Simulation summary

Task: estimate the DFT (r2SCAN) result for Pd2Fe7 [P-31m] (remark: doubtful: the cells may be in different spin or electronic states, so their differences needn't come from the stated change).
Answer: lowest optical phonon frequency at Γ (imaginary shown as negative) 86.25 cm-1

Q: What does r2SCAN+D4 give for Fr2AgSbBr2Cl4 [I4/mmm]?
A: The lowest optical phonon frequency at Γ (imaginary shown as negative) is 24.84 cm-1, the average high-frequency dielectric constant is 4.480, the directionally averaged long-wavelength refractive index is 2.116 and the birefringence Δn (ne − no) is 0.176.

Q: What does DFT (PBEsol) give for BaCu₂GeS₃Se [P1] (biaxially strained by -1% in the (100) plane)?
A: The lowest optical phonon frequency at Γ (imaginary shown as negative) is 36.56 cm-1.

Task: estimate the DFT (PBEsol) result for alpha-PbBiVO₅ (under 2.5 GPa pressure).
Answer: lowest optical phonon frequency at Γ (imaginary shown as negative) 44.69 cm-1, average high-frequency dielectric constant 5.687 and directionally averaged long-wavelength refractive index 2.385

Q: What does DFT (r2SCAN) give for Ga6AsP2Sb3 [C2/m]?
A: The lowest optical phonon frequency at Γ (imaginary shown as negative) is 57.99 cm-1.

Task: estimate the PET-OMAD-S (machine-learned potential) result for the cadmium mercury zinc selenide CdHg₂Zn₂Se₅ [R3m] (ε_biax = +3.6% in the (0001) plane, all other strains zero).
Answer: lowest optical phonon frequency at Γ (imaginary shown as negative) 20.56 cm-1

Task: estimate the hybrid DFT (HSE06) result for the indium yttrium oxide InYO₂ [P6₃/mmc] (lattice parameters set to InBiO₂ values).
Answer: lowest optical phonon frequency at Γ (imaginary shown as negative) 49.26 cm-1

Q: What does hybrid DFT (HSE06) give for Nb₂CSi [P6₃/mmc]?
A: The lowest optical phonon frequency at Γ (imaginary shown as negative) is 115.8 cm-1.

Task: estimate the DFT (r2SCAN) result for C54 TiGe2 [Fddd] (+0.5% biaxial strain in the (001) plane).
Answer: lowest optical phonon frequency at Γ (imaginary shown as negative) 94.43 cm-1

Task: estimate the DFT (PBEsol) result for intermetallic Zr₂NiZn [P4/mmm].
Answer: lowest optical phonon frequency at Γ (imaginary shown as negative) 84.48 cm-1

Task: estimate the DFT (r2SCAN) result for Ba₂CuO₂F₂ [I4/mmm] ([110]–[001] shear strain: +1.8%).
Answer: lowest optical phonon frequency at Γ (imaginary shown as negative) 83.56 cm-1

Q: What does DFT (r2SCAN) give for Cs₂ZnGeTe₄ [I-42m] (lattice parameters set to Cs₂ZnSnTe₄ values)?
A: The lowest optical phonon frequency at Γ (imaginary shown as negative) is 35.81 cm-1.

Task: estimate the SevenNet-0 (machine-learned potential) result for ErMnCo4 [F-43m].
Answer: lowest optical phonon frequency at Γ (imaginary shown as negative) 93.97 cm-1

Task: estimate the DFT (PBEsol) result for the magnesium zinc oxide MgZn₂O₃ [P-3m1].
Answer: lowest optical phonon frequency at Γ (imaginary shown as negative) 119.7 cm-1, orientation-averaged phonon thermal conductivity at room temperature 7.595 W/mK, phonon thermal conductivity perpendicular to the c-axis at room temperature 8.211 W/mK, lattice thermal conductivity in the c direction at room temperature 6.363 W/mK and orientation-averaged phonon thermal conductivity at room temperature for isotopically pure material 7.718 W/mK

Task: estimate the GFN1-xTB (tight binding) result for In2Al2As3Sb [R3m].
Answer: lowest optical phonon frequency at Γ (imaginary shown as negative) -37.00 cm-1

Q: What does hybrid DFT (HSE06) give for BVO4 [I-4]?
A: The lowest optical phonon frequency at Γ (imaginary shown as negative) is 91.84 cm-1.

Q: What does DFT (PBEsol) give for intermetallic Mg₂Co₃Ga [R-3m] (biaxially strained by -2% in the (0001) plane)?
A: The lowest optical phonon frequency at Γ (imaginary shown as negative) is 149.2 cm-1.

Q: What does DFT (r2SCAN) give for K₂FeGeTe₄ [I-42m] (uniaxial strain ∥ [001]: +1%) (remark: doubtful)?
A: The lowest optical phonon frequency at Γ (imaginary shown as negative) is -262.5 cm-1.

Q: What does PBEsol+D4 give for K2CaH3F [Immm] (+1% biaxial strain in the (001) plane)?
A: The lowest optical phonon frequency at Γ (imaginary shown as negative) is 68.48 cm-1.

Q: What does DFT (PBEsol) give for TiNbRu3Ga [Amm2] (+1.5% uniaxial strain along [001])?
A: The lowest optical phonon frequency at Γ (imaginary shown as negative) is 121.9 cm-1.

Task: estimate the DFT (r2SCAN) result for Hg₃TeS₂ [C2] (lattice parameters set to Cd₃TeS₂ values).
Answer: lowest optical phonon frequency at Γ (imaginary shown as negative) 26.20 cm-1

Q: What does MACE-MPA-0 (machine-learned potential) give for Hf₂Zr₂CN₃ [Cmmm]?
A: The lowest optical phonon frequency at Γ (imaginary shown as negative) is 91.95 cm-1.

Task: estimate the PET-OMat-S (machine-learned potential) result for iridium pernitride [P2₁/c] (uniaxial strain ∥ [100]: +1.5%).
Answer: lowest optical phonon frequency at Γ (imaginary shown as negative) 171.6 cm-1

Q: What does DFT (PBEsol) give for the hafnium titanium vanadium nitride Hf₂Ti₃VN₆ [P-3m1]?
A: The lowest optical phonon frequency at Γ (imaginary shown as negative) is 85.39 cm-1.